Computed values

| Formula | Symmetry | System | Method | Remark | Result |
|---|---|---|---|---|---|
| a-In–Ga–Zn–O with cation ratio In:Ga:Zn = 1:3:2 | - | O atom (bonded to 1 In and 2 Ga; to 1 In, 2 Ga and 1 Zn without the defect; 3.23 Å from the defect) at interstitial H (charge -1; as H on metal; nearest metals In at 1.8 Å, In at 2.3 Å, Ga at 2.4 Å, Ga at 2.7 Å and Ga at 3.1 Å) | DFT (r2SCAN) | such values missed their lab check; a learned potential made the glass; usually not the lowest form at this charge; includes a lasting rearrangement of the glass | quadrupole coupling C_Q of ¹⁷O 4.23 MHz; field-gradient asymmetry η 0.59 |
| non-crystalline In-Zn oxide of metal composition In:Zn = 1:2 | - | Zn atom (bonded to 4 O; 3.80 Å from the defect) at interstitial H (charge -1; as H on metal; nearest metals Zn at 1.6 Å, Zn at 1.9 Å, In at 2.2 Å, Zn at 3.0 Å and In at 3.4 Å) | HSE06 on r2SCAN geometries | such values missed their lab check; a learned potential made the glass; usually not the lowest form at this charge | quadrupole coupling C_Q of ⁶⁷Zn -31.5 MHz |
| Zn atom inserted into amorphous Zn2SiO4 | - | charge +2, mean over cells | DFT (r2SCAN) | not checked against measurements; a learned potential made the glass | barrier to migrate 10 Å from its lowest site 1.93 eV |
| intermediate in the gas-phase ligand-exchange reaction Ru(CH3)2Cl2 + Al(CH3)3 → Ru(CH3)3Cl + Al(CH3)2Cl | - | triplet, with both the old and the new bonds | PBE0-D3(BJ)//ωB97X-D3(BJ) | not checked against measurements | enthalpy at 298 K relative to the separated reactants -84.9 kJ/mol |
| hydroxylated (0001) surface of wurtzite ZnO with 5.6 bridging OH groups per nm² | - | surface Zn atom (bonded to 4 O; 1.1 Å below the adsorbate-free surface's top heavy atom; one of 3 alike) beside reacted AlCl3 (split into AlCl2 (on O and Zn) and Cl (on Zn)), coverage 0.92 per nm² | r2SCAN+rVV10 | the slab has an unscreened polarization field; other products may be lower | shortest bond length Zn-O 1.99 Å; longest bond length Zn-O 2.12 Å |
| gallium arsenide | - | sulfur-on-arsenic substitution next to a missing gallium atom, charge 0, spin 1, about Cs symmetry, nucleus: Ga with 4 As at 2.44 to 2.47 Å, 2.44 Å from the atom with the most spin, mean of 2 alike | hybrid DFT (HSE06) | the ground state is unsure; the isotropic part lacks core polarization | principal ⁶⁹Ga hyperfine value (smallest in size) -21.3 MHz; principal ⁶⁹Ga hyperfine value (middle in size) -26.2 MHz; principal ⁶⁹Ga hyperfine value (largest in size) -27.7 MHz |
| rhodium aluminide | Pm-3m, No. 221 | yttrium-on-aluminum substitution, rich limits set by the pure elements or spontaneous vacancies, ignoring other compounds | PBEsol on r2SCAN geometries | not checked against measurements | solution energy (Rh-rich, Y from bulk Y) -0.67 eV; solution energy (Al-rich, Y from bulk Y) 1.27 eV |
| molybdenum phosphide | P-6m2, No. 187 | interstitial rhenium (Re_i) diffusion | DFT (r2SCAN) | - | Bader charge of Re (at the transition state) 0.14 e; magnetic moment of Re (at the transition state) 0 μB; relaxation volume (at the transition state) 26.6 Å³; shortest Re-P distance (at the transition state) 2.21 Å; shortest Re-Mo distance (at the transition state) 2.24 Å |
| monoclinic zirconia | P21/c, No. 14 | magnesium-on-zirconium substitution next to an yttrium-on-zirconium substitution, in its lowest form at each charge | hybrid DFT (HSE06) | the supercell may bias an open shell's anisotropy; not checked against measurements | lowest principal value of the elastic dipole (positive if it expands the crystal) (charge 0) 2.7 eV; middle principal value of the elastic dipole (positive if it expands the crystal) (charge 0) 5.4 eV; highest principal value of the elastic dipole (positive if it expands the crystal) (charge 0) 12.8 eV |
| reaction of the SiO2 model cluster Si(OSiH3)(OH)F-OSiH3 with two molecules of HF in water that breaks the Si–O bond | - | 3 further explicit waters, etchant at 1 mol/L, its parts already together, associative path | PBE0-D3(BJ)/SMD//B3LYP-D4 | this method missed its lab check; the change with temperature is unreliable | log10 of the Eyring rate per bond in s⁻¹ (80 °C, 1 mol/L of preassociated etchant) 3.1 |
| zinc-blende GaSb | F-43m | Cr on Ga's site, net spin 3 μB at charge 0 and 4 μB at charge -1 | DD-r2SCAN | may be a broken-symmetry spin state; such values missed their lab check | emission width at 0 K (electron capture at charge 0) 0.06 eV; emission width at 0 K (hole capture at charge -1) 0.06 eV |
| dimolybdenum carbide | Pbcn, No. 60 | Ca solute, rich limits set by the pure elements or spontaneous vacancies, ignoring other compounds | optB86b-vdW on r2SCAN geometries | the same calculation in r2SCAN missed its lab check | equilibrium activation energy of diffusion by Mo vacancies, from its most stable site (Mo-rich) 5.21 eV; equilibrium activation energy of diffusion by Mo vacancies, from its most stable site (C-rich) 4.93 eV |
| Hf impurity at the bcc Mo Σ7 (321)[-111] symmetric tilt GB | - | most stable site, one solute atom per 0.93 nm² | DFT (r2SCAN) | - | shortest Hf-Mo distance from the solute 2.79 Å; Bader charge of the Hf solute 1.28 e; Voronoi volume of the Hf solute 19.4 Å³ |
| the gas-phase ligand exchange CoCl2 + Al(N(CH3)2)3 → Co(N(CH3)2)Cl + Al(N(CH3)2)2Cl | - | - | transition-state theory with Eckart tunneling on ωB97M-V//ωB97X-D3(BJ) | not checked against measurements; in ωB97M-V at 300 °C it's limited by collisions, so only an upper bound; part of the path wasn't followed, so the barrier may be higher; overstated, as the saddle lies below the reactants; the pair may be trapped as a complex | log10 of the rate constant in cm³ molecule⁻¹ s⁻¹ (100 °C, high-pressure limit) -9.6; log10 of the rate constant in cm³ molecule⁻¹ s⁻¹ (200 °C, high-pressure limit) -9.5; log10 of the rate constant in cm³ molecule⁻¹ s⁻¹ (300 °C, high-pressure limit) -9.5; log10 of the rate constant in cm³ molecule⁻¹ s⁻¹ (400 °C, high-pressure limit) -9.5 |
| Th diffusion along the coincidence interface of Ir(111) with TiN(001) | - | matched at 16:11 surface cells, rotated by 4.3°, TiN strained by 3.6% and 0.3% | RPBE | the same calculation in r2SCAN missed its lab check; an idealized interface | segregation energy from its most stable site in bulk Ir (negative if bound) -1.79 eV |
| O-covered Au(111) at a coverage of 3.4 O atoms/nm², starting from the clean surface | - | 0.87 nm² cell | r2SCAN+rVV10 | a rebuilt layer, which a real surface needn't reach; from a provisional projection | mean ICOHP of the intact back bonds to Au before the modification (surface Au bonded to 1 O of the added atoms) -0.68 eV; mean ICOHP of the intact back bonds to Au after the modification (surface Au bonded to 1 O of the added atoms) -0.62 eV |
| P-4m2 GaAlAs2 with 3.4×10²⁰ Zn atoms/cm³ occupying 3.12% of the Al positions | - | ordered alloy, periodic array of neutral dopants, at the undoped r2SCAN lattice, no spin-orbit coupling | DFT (r2SCAN) | not checked against measurements | Fermi level below the valence band edge (undoped host with as many holes in rigid bands) 0.122 eV; density of states at the Fermi level (undoped host with as many holes in rigid bands) 4.7e+21 per eV per cm³ |
| hydroxylated hexagonal La2O3(0001), with 10.0 OH per nm² | - | reaction O-H* + O-Ta(NtBu)(NEt2)2* → (O)2Ta(NtBu)(NEt2)* + HNEt2 (later ligand exchange; following O-H* + Ta(NtBu)(NEt2)3 → O-Ta(NtBu)(NEt2)2* + HNEt2; the grafted Ta is bonded to one O and one OH of the surface), 1.20 nm² cell | r2SCAN+rVV10 | this method missed its lab check on barriers; may be largely strain; other bonds change too; the path ends above the lowest product, and the step's own rise may be far lower | overall barrier (largest rise from any state to a later one, desorption included) 1.19 eV |
| IGZO | - | PKA on the O sublattice, layered, Ga/Zn-ordered structure, axes b < a < c, bonded to 2 Ga and 2 Zn, 182-atom cell at 0 K, kicked along [0.73 1 0.09], 38° from pointing at a bonded neighbour, on a line that passes 0.5 Å from the O atom 3.2 Å ahead, one trajectory after a recoil of 15.7 eV | DFT (r2SCAN) | not checked against measurements; may be off, as a trajectory didn't conserve energy well; may depend on the k-points and the cell's size | potential energy over the perfect crystal's (at the trajectory's highest frame) 12.12 eV |
| ordered Ga0.875Al0.125As | F-43m, No. 216 | interstitial tantalum atom, an ordered alloy, with the pure elements as reservoirs | r2SCAN with HSE06 band edges | a lower state may be missing; not checked against measurements | formation energy with Fermi level in mid gap 3.87 eV; most stable charge with Fermi level in mid gap 2 e |
| Be atom inserted into amorphous W50Si20N30 | - | relaxed from the largest voids, mean over sites | DFT (r2SCAN) | a learned potential made the glass | magnetic moment of Be (at rest) 0 μB; distance from Be to its nearest atom (at rest) 1.80 Å |
| wurtzite AlN | P63mc | Zr on Al's site next to a vacancy of Al, charge +1, spin 3/2, about Cs symmetry, nucleus: Zr with 5 N at 1.96 to 2.93 Å, part of the defect, 4.45 Å from the atom with the most spin | hybrid DFT (HSE06) | the ground state is unsure | quadrupole coupling eQVzz/h of ⁹¹Zr -29.8 MHz; field-gradient asymmetry η 0.47; net spin on the atom (in its Voronoi cell) -0.007 electrons; net s spin on the atom (in its PAW sphere) -0.001 electrons; net d spin on the atom (in its PAW sphere) -0.005 electrons |
| gallium nitride | - | calcium-on-gallium substitution next to a fluorine-on-nitrogen substitution, charge +1, Cs symmetry, local vibrational mode: the only one, mainly a stretch of Ca-F, in a phonon gap | PBEsol at r2SCAN's lattice | its lab check passed, but had no case like this | harmonic wavenumber 397 cm-1 |
| a-In–Ga–Zn–O with cation ratio In:Ga:Zn = 2:1:2 | - | O atom (of those within 4 Å) whose 1s level changes most at an O vacancy (charge +2) | HSE06 ΔSCF on r2SCAN geometries | not checked against measurements; a learned potential made the glass; some sites include a lasting rearrangement of the glass | scatter (1σ) of the core-level O 1s binding-energy shift (over 31 sites) 0.48 eV |
| non-crystalline In-Ga oxide of metal composition In:Ga = 1:5 | - | O atom (bonded to 3 Ga; 3.74 Å from the defect) at interstitial H (charge -1; as a hydroxyl; nearest metals Ga at 2.6 Å, Ga at 2.6 Å, Ga at 2.8 Å, Ga at 2.8 Å and In at 3.0 Å) | HSE06 on r2SCAN geometries | such values missed their lab check; a learned potential made the glass; the structure isn't a minimum in HSE06; metals trap two of the electrons, and in HSE06 such forms are almost never as stable as charge +1; includes a lasting rearrangement of the glass | quadrupole coupling C_Q of ¹⁷O 6.56 MHz |
| RuCp2 adsorbed on amorphous Si3N4 with 4.3 F and 4.3 NH per nm² | - | coverage 0.86 per nm², intact | r2SCAN+rVV10 | not checked against measurements; one small patch, and a learned potential made the glass; the surface is metastable, as it has a lower form | adsorption energy (negative if bound) -0.65 eV |
| protonolysis reaction GeCl(NH2)3(g) + NH3(g) → Ge(NH2)4(g) + HCl(g) | - | - | ωB97X-D3(BJ) | - | Ge-Cl distance (reacting bond in the first reactant) 2.18 Å; Ge-Cl Mayer bond order (reacting bond in the first reactant) 1.01; Hirshfeld charge on the Ge in the first reactant 0.52 e; H-N distance (reacting bond in the second reactant) 1.01 Å; H-N Mayer bond order (reacting bond in the second reactant) 1.00 |
| Sn substituting for Si close to the interface of SiO2 with the polar 4H-SiC surfaces | - | 1.2 Å into the amorphous SiO2 from interface 2, the C face, (000-1), of 4H-SiC against SiO2, at a site bonded to 1 C + 3 O, Fermi level at the VBM of 4H-SiC, against grey Sn and Si | HISS | one site in one model; includes a wider rearrangement of the stack; its depth differs with its charge; a hybrid's energy for a metal is a doubtful reference; not checked against measurements | formation energy (charge -1) 8.42 eV; formation energy (charge -2) 11.70 eV |
| breaking of the Si-Ge bond in a cluster model of SiGe, Si(GeH3)(OH)2-GeH3, on reaction with HF2⁻ in the aqueous phase | - | 1 further explicit water, etchant at 1 mol/L, associative path | ωB97M-V/SMD//B3LYP-D4 | this method missed its lab check; the change with temperature is unreliable; with so few waters the barrier may be far off; ωB97M-V's barriers for Ge and SiGe are far above those from measured etch rates | Gibbs energy barrier at 80 °C (largest rise from the reactants or any minimum reached first) 55.0 kJ/mol; log10 of the Eyring rate per bond in s⁻¹ (80 °C, 1 mol/L of etchant) 4.7 |
| a single Rh adatom on Fe(100) | - | - | r2SCAN+rVV10 | this method missed its lab check on barriers | hopping diffusion barrier in the easiest direction 1.454 eV; barrier for exchange with a surface atom 1.307 eV |
| cuprous oxide | Pn-3m, No. 224 | sodium-on-copper substitution, in its lowest form at each charge | DD-r2SCAN | not checked against measurements | relaxation volume (charge 0) 7.4 Å³; slope of the formation energy with tensile biaxial strain in the (001) plane (charge 0) -15 meV/%; slope of the formation energy with tensile strain under uniaxial stress along [110] (charge 0, minimum over orientations) -12 meV/%; slope of the formation energy with tensile strain under uniaxial stress along [110] (charge 0, maximum over orientations) 4 meV/% |
| Si4O5N2 film on the Si(001) substrate | - | O atom (bonded to 2 Si at 1.62 to 1.65 Å with an angle of 168°; 4.4 Å from the defect's centre; 0.5 Å into the amorphous Si4O5N2 from the interface) at an O vacancy with added H (charge 0; spin moment 1 μB; 0.3 Å into the amorphous Si4O5N2 from the interface) in a stack | r2SCAN ΔSCF on HSE06 geometries | atoms' shifts narrowly missed their lab check; one small model of the interface; the mean of any spin-split line | core-level O 1s binding-energy shift (relative to the same atom without the defect) -0.03 eV |